HSE06 on r2SCAN geometries run on amorphous In-Ga-Zn oxide (In:Ga:Zn = 10:1:1), In atom (bonded to 6 O at 2.09 to 2.31 Å) (the higher in coupling of 2 such), defect-free, quenched sample 5 (remark: such values missed their lab check, which had only other elements; a learned potential made the glass) finished: quadrupole coupling C_Q of ¹¹⁵In = 222 MHz
HSE06 on r2SCAN geometries run on indium gallium oxide (amorphous, 2 In per 1 Ga), In atom (bonded to 5 O; 3.01 Å from the defect) at interstitial H (charge +1; as a hydroxyl; nearest metals In at 2.5 Å, In at 2.6 Å, In at 2.8 Å, Ga at 2.9 Å and In at 3.0 Å) (remark: such values missed their lab check, which had only other elements; a learned potential made the glass; includes a lasting rearrangement of the glass) finished: quadrupole coupling C_Q of ¹¹⁵In = -152 MHz
r²SCAN run on amorphous In-Ga-Zn oxide (In:Ga:Zn = 1:1:2), In atom (bonded to 5 O and 1 H; to 6 O without the defect; 1.87 Å from the defect) at interstitial H (charge -1; as H on metal; nearest metals Zn at 1.6 Å, In at 1.9 Å, Ga at 2.5 Å, Ga at 3.0 Å and Ga at 3.4 Å) (remark: such values missed their lab check, which had only other elements; a learned potential made the glass; usually not the lowest form at this charge; includes a lasting rearrangement of the glass) finished: quadrupole coupling C_Q of ¹¹⁵In = -192 MHz, field-gradient asymmetry η = 0.67
r²SCAN run on amorphous 4:1:1 indium-gallium-zinc oxide, In atom (bonded to 6 O at 2.08 to 2.29 Å), defect-free, melt-quenched sample 5 (remark: such values missed their lab check, which had only other elements; a learned potential made the glass) finished: quadrupole coupling C_Q of ¹¹⁵In = -122 MHz, field-gradient asymmetry η = 0.55
LAK on r2SCAN geometries run on amorphous InGaZnO4, In atom (bonded to 6 O; 3.82 Å from the defect) at an O vacancy (charge +2; the missing O was bonded to 2 Ga and 1 Zn; nearest metals Zn at 2.1 Å, Ga at 2.4 Å, Zn at 2.9 Å, Ga at 2.9 Å and In at 3.1 Å) (remark: such values missed their lab check, which had only other elements; a learned potential made the glass) finished: quadrupole coupling C_Q of ¹¹⁵In = -154 MHz
r²SCAN run on amorphous 3:2:1 indium-gallium-zinc oxide, In atom (bonded to 5 O at 2.07 to 2.32 Å), defect-free, melt-quenched sample 6 (remark: such values missed their lab check, which had only other elements; a learned potential made the glass) finished: quadrupole coupling C_Q of ¹¹⁵In = 268 MHz, field-gradient asymmetry η = 0.56
HSE06 on r2SCAN geometries run on indium zinc oxide (amorphous, 2 In per 1 Zn), In atom (bonded to 6 O at 2.09 to 2.35 Å), defect-free, melt-quenched sample 5 (remark: such values missed their lab check, which had only other elements; a learned potential made the glass) finished: quadrupole coupling C_Q of ¹¹⁵In = 165 MHz
HSE06 on r2SCAN geometries run on amorphous 2:1:1 indium-gallium-zinc oxide, In atom (bonded to 4 O and 1 H; to 6 O without the defect; 1.85 Å from the defect) at an O vacancy holding one H (charge -1; as H on metal; the missing O was bonded to 3 In and 1 Zn; nearest metals Zn at 1.7 Å, In at 1.9 Å, In at 2.0 Å, In at 2.4 Å and Ga at 3.7 Å) (remark: such values missed their lab check, which had only other elements; a learned potential made the glass; it may ionize in a larger cell; metals trap two of the electrons, and in HSE06 such forms are almost never as stable as charge +1) finished: quadrupole coupling C_Q of ¹¹⁵In = -108 MHz
r²SCAN run on indium gallium oxide (amorphous, 1 In per 1 Ga), In atom (bonded to 6 O at 2.09 to 2.33 Å), defect-free, melt-quenched sample 5 (remark: such values missed their lab check, which had only other elements; a learned potential made the glass) finished: quadrupole coupling C_Q of ¹¹⁵In = 177 MHz, field-gradient asymmetry η = 0.38
HSE06 on r2SCAN geometries run on indium zinc oxide (amorphous, 5 In per 1 Zn), In atom (bonded to 5 O at 2.04 to 2.23 Å) (the higher in coupling of 2 such), defect-free, melt-quenched sample 5 (remark: such values missed their lab check, which had only other elements; a learned potential made the glass) finished: quadrupole coupling C_Q of ¹¹⁵In = 139 MHz
LAK on r2SCAN geometries run on amorphous 3:1:1 indium-gallium-zinc oxide, In atom (neighbours O at 2.05, 2.09, 2.15 and 2.18 Å; H at 1.81 Å; nearest metal Zn at 3.08 Å; 1.81 Å from the defect) at interstitial H (charge -1; as H on metal; nearest metals In at 1.8 Å, In at 1.9 Å, In at 3.1 Å, In at 3.3 Å and Ga at 3.4 Å) (remark: such values missed their lab check, which had only other elements; a learned potential made the glass; usually not the lowest form at this charge; the sign means little, as η is near 1) finished: quadrupole coupling C_Q of ¹¹⁵In = 148 MHz, field-gradient asymmetry η = 1
HSE06 on r2SCAN geometries run on amorphous In2O3, In atom (bonded to 6 O; 3.93 Å from the defect) at interstitial H (charge -1; as a hydroxyl; nearest metals In at 2.7 Å, In at 2.8 Å, In at 2.9 Å, In at 3.2 Å and In at 3.7 Å) (remark: such values missed their lab check, which had only other elements; a learned potential made the glass; metals trap two of the electrons, and in HSE06 such forms are almost never as stable as charge +1) finished: quadrupole coupling C_Q of ¹¹⁵In = 177 MHz
HSE06 on r2SCAN geometries run on indium zinc oxide (amorphous, 1 In per 1 Zn), In atom (bonded to 6 O at 2.12 to 2.30 Å), defect-free, melt-quenched sample 6 (remark: such values missed their lab check, which had only other elements; a learned potential made the glass) finished: quadrupole coupling C_Q of ¹¹⁵In = -173 MHz
r²SCAN run on amorphous 5:1:3 indium-gallium-zinc oxide, In atom (bonded to 6 O at 2.08 to 2.37 Å), defect-free, melt-quenched sample 6 (remark: such values missed their lab check, which had only other elements; a learned potential made the glass) finished: quadrupole coupling C_Q of ¹¹⁵In = 221 MHz, field-gradient asymmetry η = 0.62
r²SCAN run on amorphous 3:1:2 indium-gallium-zinc oxide, In atom (bonded to 5 O; to 6 O without the defect; 2.28 Å from the defect) at an O vacancy with one H 2.3 Å away (charge -1; as H on metal; the missing O was bonded to 3 In and 1 Ga; the metals nearest to the vacant site are Ga at 1.8 Å, In at 2.1 Å, In at 2.3 Å, In at 2.7 Å and Zn at 3.0 Å) (remark: such values missed their lab check, which had only other elements; a learned potential made the glass; the structure isn't a minimum in HSE06; it may ionize in a larger cell; metals trap two of the electrons, and in HSE06 such forms are almost never as stable as charge +1; the sign means little, as η is near 1) finished: quadrupole coupling C_Q of ¹¹⁵In = -113 MHz, field-gradient asymmetry η = 0.95
HSE06 on r2SCAN geometries run on indium gallium oxide (amorphous, 3 In per 1 Ga), In atom (bonded to 6 O; to 7 O without the defect; 2.59 Å from the defect) at an O vacancy (charge +2; the missing O was bonded to 2 In and 2 Ga; nearest metals Ga at 2.0 Å, Ga at 2.1 Å, In at 2.6 Å, In at 2.7 Å and In at 3.6 Å) (remark: such values missed their lab check, which had only other elements; a learned potential made the glass) finished: quadrupole coupling C_Q of ¹¹⁵In = 216 MHz
LAK on r2SCAN geometries run on amorphous 4:2:3 indium-gallium-zinc oxide, In atom (bonded to 6 O; 3.79 Å from the defect) at an O vacancy holding one H (charge -1; as H on metal; the missing O was bonded to 1 In, 1 Ga and 2 Zn; nearest metals Zn at 1.6 Å, Ga at 1.7 Å, Zn at 2.0 Å, In at 2.6 Å and Zn at 3.2 Å) (remark: such values missed their lab check, which had only other elements; a learned potential made the glass; it may ionize in a larger cell; metals trap two of the electrons, and in HSE06 such forms are almost never as stable as charge +1) finished: quadrupole coupling C_Q of ¹¹⁵In = -188 MHz
r²SCAN run on indium gallium oxide (amorphous, 1 In per 2 Ga), In atom (bonded to 6 O at 2.12 to 2.31 Å), defect-free, melt-quenched sample 3 (remark: such values missed their lab check, which had only other elements; a learned potential made the glass) finished: quadrupole coupling C_Q of ¹¹⁵In = 237 MHz, field-gradient asymmetry η = 0.30
HSE06 on r2SCAN geometries run on amorphous 2:3:1 indium-gallium-zinc oxide, In atom (with a share of the trapped electrons; neighbours O at 2.11, 2.21, 2.23, 2.37 and 2.38 Å; nearest metal In at 2.80 Å; 4.42 Å from the defect) at an O vacancy holding one H (charge -1; as H on metal; the missing O was bonded to 3 In and 1 Ga; nearest metals Ga at 2.0 Å, In at 2.3 Å, In at 2.3 Å, In at 2.4 Å and Ga at 2.8 Å) (remark: such values missed their lab check, which had only other elements; a learned potential made the glass; it may ionize in a larger cell; metals trap two of the electrons, and in HSE06 such forms are almost never as stable as charge +1; includes a lasting rearrangement of the glass) finished: quadrupole coupling C_Q of ¹¹⁵In = -348 MHz, field-gradient asymmetry η = 0.28
LAK on r2SCAN geometries run on amorphous In-Zn oxide (In:Zn = 1:2), In atom (bonded to 5 O; to 6 O without the defect; 2.49 Å from the defect) at an O vacancy (charge +2; the missing O was bonded to 2 In and 2 Zn; nearest metals Zn at 2.2 Å, In at 2.5 Å, Zn at 2.6 Å, In at 2.6 Å and Zn at 3.3 Å) (remark: such values missed their lab check, which had only other elements; a learned potential made the glass) finished: quadrupole coupling C_Q of ¹¹⁵In = 246 MHz
HSE06 on r2SCAN geometries run on amorphous 5:1:6 indium-gallium-zinc oxide, In atom (bonded to 5 O at 2.02 to 2.26 Å), defect-free, melt-quenched sample 7 (remark: such values missed their lab check, which had only other elements; a learned potential made the glass) finished: quadrupole coupling C_Q of ¹¹⁵In = 190 MHz
r²SCAN run on amorphous 2:1:2 indium-gallium-zinc oxide, In atom (bonded to 7 O at 2.13 to 2.58 Å), defect-free, melt-quenched sample 5 (remark: such values missed their lab check, which had only other elements; a learned potential made the glass) finished: quadrupole coupling C_Q of ¹¹⁵In = -96 MHz, field-gradient asymmetry η = 0.83
HSE06 on r2SCAN geometries run on amorphous In-Ga oxide (In:Ga = 1:5), In atom (with a share of the trapped electrons; neighbours O at 2.13, 2.20, 2.29 and 2.32 Å; nearest metal Ga at 2.86 Å; 1.69 Å from the defect) at an O vacancy (charge 0; the missing O was bonded to 1 In and 2 Ga; nearest metals Ga at 1.4 Å, In at 1.7 Å, Ga at 2.6 Å, Ga at 3.5 Å and Ga at 3.5 Å) (remark: such values missed their lab check, which had only other elements; a learned potential made the glass; includes a lasting rearrangement of the glass) finished: quadrupole coupling C_Q of ¹¹⁵In = 396 MHz, field-gradient asymmetry η = 0.19